DFT results

1. PbSnTe2, (11-20)-oriented film, ~9 Å thick ({110} of the parent cubic lattice): r2SCAN meta-GGA electron affinity 3.84 eV
2. trigonal Ga4TeS3 (P3m1, trigonal), As atom occupying a Te lattice site (AsTe), site fraction 1/4: SG4 (remark: doubtful: it includes the strain energy of another functional's geometry) energy of substitution 0.07 eV
3. tetragonal Rh2CoAl3 (P4/mmm, tetragonal): MACE-MPA-0 (machine-learned potential) G_VRH 108.2 GPa, VRH-averaged elastic modulus E 275.2 GPa, elastic stiffness coefficient c11 328.5 GPa, elastic stiffness coefficient c12 132.7 GPa, elastic stiffness coefficient c13 143.2 GPa, elastic stiffness coefficient c33 317.4 GPa
4. tetragonal PdTl2 (I4/mcm, tetragonal), (101) slab, 4.4 Å thick: SG4 (remark: doubtful: it includes the strain energy of another functional's geometry) surface energy γ 0.70 J/m^2